Simulation summary

DFT-r2SCAN run on NZr2 (No. 136), spin-orbit: if heavy finished: resistivity at 300 K of a square wire 8 nm wide in r2SCAN, with any correction for spin-orbit coupling = 22.3 μΩ cm
DFT-r2SCAN run on Ca2N2Y (No. 164), spin-orbit: if heavy finished: resistivity at 300 K of a square wire 8 nm wide in r2SCAN, with any correction for spin-orbit coupling = 27.7 μΩ cm
DFT-r2SCAN run on N5ScZr4 (No. 87) finished: resistivity at 300 K of a square wire 8 nm wide in r2SCAN, with any correction for spin-orbit coupling = 19.4 μΩ cm, Drude lifetime of the electrons at 300 K in r2SCAN, with any correction for spin-orbit coupling = 6.2 fs, phonon-limited resistivity at 77 K by Ziman's formula in r2SCAN, with any correction for spin-orbit coupling = 1.17 μΩ cm, plasma energy in r2SCAN, with any correction for spin-orbit coupling = 7.23 eV, rise of the phonon-limited resistivity with temperature at 300 K = 0.444 % per K, ratio of the highest to the lowest resistivity by direction in r2SCAN, with any correction for spin-orbit coupling = 1.27
DFT-r2SCAN run on Al2PS (P4/mmm), spin-orbit: if heavy finished: resistivity at 300 K of a square wire 8 nm wide in r2SCAN, with any correction for spin-orbit coupling = 16.8 μΩ cm
DFT-r2SCAN run on B4MgN4Ti5 (No. 166), spin-orbit: if heavy finished: resistivity at 300 K of a square wire 8 nm wide in r2SCAN, with any correction for spin-orbit coupling = 70.5 μΩ cm
DFT-r2SCAN run on ORb3 (No. 193), spin-orbit: if heavy finished: resistivity at 300 K of a square wire 8 nm wide in r2SCAN, with any correction for spin-orbit coupling = 63.4 μΩ cm
DFT-r2SCAN run on Ag4BaCd (No. 187), spin-orbit: if heavy finished: resistivity at 300 K of a square wire 8 nm wide in r2SCAN, with any correction for spin-orbit coupling = 13.6 μΩ cm
DFT-r2SCAN run on BaZn13 (Fm-3c) finished: resistivity at 300 K of a square wire 8 nm wide in r2SCAN, with any correction for spin-orbit coupling = 66.0 μΩ cm, Drude lifetime of the electrons at 300 K in r2SCAN, with any correction for spin-orbit coupling = 18.7 fs, phonon-limited resistivity at 77 K by Ziman's formula = 3.49 μΩ cm, plasma energy in r2SCAN, with any correction for spin-orbit coupling = 3.58 eV, rise of the phonon-limited resistivity with temperature at 300 K in r2SCAN, with any correction for spin-orbit coupling = 0.355 % per K, ratio of the highest to the lowest resistivity by direction in r2SCAN, with any correction for spin-orbit coupling = 1.00
DFT-r2SCAN run on Sr9O7 (P-3m1), spin-orbit: if heavy finished: resistivity at 300 K of a square wire 8 nm wide in r2SCAN, with any correction for spin-orbit coupling = 75.4 μΩ cm
DFT-r2SCAN run on InPRh2 (No. 59), spin-orbit: if heavy finished: resistivity at 300 K of a square wire 8 nm wide in r2SCAN, with any correction for spin-orbit coupling = 23.4 μΩ cm
DFT-r2SCAN run on Ga3Rh4Zn2 (No. 139), spin-orbit: if heavy finished: resistivity at 300 K of a square wire 8 nm wide in r2SCAN, with any correction for spin-orbit coupling = 37.8 μΩ cm
DFT-r2SCAN run on C2NO2Sc6 (No. 12), spin-orbit: if heavy finished: resistivity at 300 K of a square wire 8 nm wide in r2SCAN, with any correction for spin-orbit coupling = 48.0 μΩ cm
DFT-r2SCAN run on N4Y3Zn2 (No. 166), spin-orbit: if heavy finished: resistivity at 300 K of a square wire 8 nm wide in r2SCAN, with any correction for spin-orbit coupling = 29.4 μΩ cm
DFT-r2SCAN run on OSc3Zn3 (No. 227) finished: resistivity at 300 K of a square wire 8 nm wide in r2SCAN, with any correction for spin-orbit coupling = 146.1 μΩ cm, Drude lifetime of the electrons at 300 K in r2SCAN, with any correction for spin-orbit coupling = 16.9 fs, phonon-limited resistivity at 77 K by Ziman's formula in r2SCAN, with any correction for spin-orbit coupling = 11.28 μΩ cm, plasma energy in r2SCAN, with any correction for spin-orbit coupling = 1.63 eV, rise of the phonon-limited resistivity with temperature at 300 K = 0.391 % per K, ratio of the highest to the lowest resistivity by direction in r2SCAN, with any correction for spin-orbit coupling = 1.00
DFT-r2SCAN run on InN3Zr4 (No. 194) finished: resistivity at 300 K of a square wire 8 nm wide in r2SCAN, with any correction for spin-orbit coupling = 89.1 μΩ cm, Drude lifetime of the electrons at 300 K in r2SCAN, with any correction for spin-orbit coupling = 13.0 fs, phonon-limited resistivity at 77 K by Ziman's formula in r2SCAN, with any correction for spin-orbit coupling = 5.94 μΩ cm, plasma energy in r2SCAN, with any correction for spin-orbit coupling = 2.47 eV, rise of the phonon-limited resistivity with temperature at 300 K = 0.429 % per K, ratio of the highest to the lowest resistivity by direction in r2SCAN, with any correction for spin-orbit coupling = 1.04
DFT-r2SCAN run on BaC3Ga (No. 191), spin-orbit: if heavy finished: resistivity at 300 K of a square wire 8 nm wide in r2SCAN, with any correction for spin-orbit coupling = 37.5 μΩ cm
DFT-r2SCAN run on Ca2NiCuH6 (Fm-3m), spin-orbit: if heavy finished: resistivity at 300 K of a square wire 8 nm wide in r2SCAN, with any correction for spin-orbit coupling = 14.5 μΩ cm
DFT-r2SCAN run on Pd6ScZr (No. 194) finished: resistivity at 300 K of a square wire 8 nm wide in r2SCAN, with any correction for spin-orbit coupling = 29.8 μΩ cm, Drude lifetime of the electrons at 300 K = 48.5 fs, phonon-limited resistivity at 77 K by Ziman's formula in r2SCAN, with any correction for spin-orbit coupling = 1.00 μΩ cm, plasma energy in r2SCAN = 3.88 eV, rise of the phonon-limited resistivity with temperature at 300 K in r2SCAN, with any correction for spin-orbit coupling = 0.363 % per K, ratio of the highest to the lowest resistivity by direction in r2SCAN, with any correction for spin-orbit coupling = 1.35
DFT-r2SCAN run on B6Be2NbZr3 (No. 191), spin-orbit: if heavy finished: resistivity at 300 K of a square wire 8 nm wide in r2SCAN, with any correction for spin-orbit coupling = 28.2 μΩ cm
DFT-r2SCAN run on C4OYZr4 (No. 87), spin-orbit: if heavy finished: resistivity at 300 K of a square wire 8 nm wide in r2SCAN, with any correction for spin-orbit coupling = 25.4 μΩ cm
DFT-r2SCAN run on Al5GaSc2 (No. 107) finished: resistivity at 300 K of a square wire 8 nm wide in r2SCAN, with any correction for spin-orbit coupling = 27.2 μΩ cm, Drude lifetime of the electrons at 300 K in r2SCAN, with any correction for spin-orbit coupling = 14.1 fs, phonon-limited resistivity at 77 K by Ziman's formula = 1.52 μΩ cm, plasma energy in r2SCAN, with any correction for spin-orbit coupling = 5.00 eV, rise of the phonon-limited resistivity with temperature at 300 K in r2SCAN, with any correction for spin-orbit coupling = 0.390 % per K, ratio of the highest to the lowest resistivity by direction in r2SCAN, with any correction for spin-orbit coupling = 1.29
DFT-r2SCAN run on C6Ca3Ga4 (No. 191), spin-orbit: if heavy finished: resistivity at 300 K of a square wire 8 nm wide in r2SCAN, with any correction for spin-orbit coupling = 25.6 μΩ cm
DFT-r2SCAN run on Ba6Zn2Ga (Fmmm) finished: resistivity at 300 K of a square wire 8 nm wide in r2SCAN, with any correction for spin-orbit coupling = 63.4 μΩ cm, Drude lifetime of the electrons at 300 K in r2SCAN, with any correction for spin-orbit coupling = 10.7 fs, phonon-limited resistivity at 77 K by Ziman's formula in r2SCAN, with any correction for spin-orbit coupling = 12.02 μΩ cm, plasma energy in r2SCAN, with any correction for spin-orbit coupling = 2.92 eV, rise of the phonon-limited resistivity with temperature at 300 K in r2SCAN, with any correction for spin-orbit coupling = 0.340 % per K, ratio of the highest to the lowest resistivity by direction = 1.70
DFT-r2SCAN run on Al6CoCu3 (No. 164), spin-orbit: if heavy finished: resistivity at 300 K of a square wire 8 nm wide in r2SCAN, with any correction for spin-orbit coupling = 26.4 μΩ cm